Calculated properties

harmonic transition-state theory on RPBE//rev-vdW-DF2 predicts that the reaction Ni(dmap)* → Ni(CH3N(CH3)CH2C(CH3)O)* + H* on Ni-terminated δ-Ni2Si(100) (axes b < a < c) (dmap: 1-dimethylamino-2-propoxide) has a log10 of the forward rate coefficient in s⁻¹ at 200 °C of 6.3, a log10 of the forward rate coefficient in s⁻¹ at 300 °C of 7.6, a log10 of the forward rate coefficient in s⁻¹ at 400 °C of 8.6 and a log10 of the site-normalized backward rate constant in s⁻¹ at unit coverages, 300 °C of 9.7.

PBE0-D3(BJ)//ωB97X-D3(BJ) predicts that the gas-phase dissociative ionization e⁻ + FeCpMe(CO) → FeMe(CO)⁺ + Cp + 2 e⁻ (remark: not checked against measurements) has a thermodynamic threshold energy at 0 K of 10.24 eV.

LAK on r2SCAN geometries predicts that an In atom (bonded to 6 O at 2.12 to 2.35 Å) in amorphous multicomponent oxide with In, Ga and Zn cations in a mole ratio of 5:1:3 (defect-free, quenched sample 1) (remark: such values missed their lab check, which had only other elements; a learned potential made the glass) has a C_Q (e²qQ/h) of ¹¹⁵In of -147 MHz.

PBE0-D3(BJ) gives the gas-phase reaction GeH3(NHMe) → GeH3 + NHMe a Ge-L bond length in the reactant (L = leaving ligand, bound through N) of 1.834 Å, a sum of Wiberg-Mayer bond orders to the leaving ligand of 0.91, an inverse compliance constant of the breaking bond of 323 N/m, a net Bader charge on the leaving group in the reactant of -0.53 e and a ΔE_elec for dissociation into unrelaxed fragments of 328 kJ/mol.

HSE06 on r2SCAN geometries gives an O atom (bonded to 2 In and 1 Zn; 2.89 Å from the defect) at an O vacancy holding one H (charge +1; as H on metal; the missing O was bonded to 3 In; nearest metals In at 2.1 Å, In at 2.3 Å, In at 2.6 Å, In at 2.9 Å and In at 3.3 Å) in amorphous multicomponent oxide with In, Ga and Zn cations in a mole ratio of 5:1:6 (remark: such values missed their lab check; a learned potential made the glass) a ¹⁷O quadrupole coupling constant (C_Q) of 5.09 MHz.

RPBE//r2SCAN+rVV10 predicts that the reaction CH3* + H* → CH4(g) (recombinative desorption) at two neighbouring top atoms (Ga-CH3 and Ga-H) on otherwise H-passivated GaN(0001) slab in which one Si replaces the nearest like top-layer atom not bonded to the reactive site (H on three top atoms in four, 1.05 nm² cell) (remark: not checked against measurements; its electronic state is in doubt) has a net reaction energy to the desorbed, separated products of 1.27 eV.

HSE06-D3(BJ)//r2SCAN+rVV10 gives the reaction Co* + NMe3(g) → Co(NMe3)* at a top Co atom (originally bonded to 5 Cl) on CoCl2(10-14) facet (1.49 nm² cell) (remark: not checked against measurements) a reaction energy of the ligand's uptake of -1.10 eV.

PBEsol ΔSCF on r2SCAN+rVV10 geometries gives a C atom (bonded to 3 C and Sc; one of 3 alike) of gaseous tris(methylcyclopentadienyl)scandium (Sc(MeCp)3) (isolated molecule) (remark: its lab check passed, but lacked some of these elements) a C 1s BE (vs. E_vac, one-point calibration to experiment) of 289.83 eV and a C 1s XPS peak shift in binding energy, referenced to C with 4 bonded H neighbours in CH4 vapour of -1.01 eV.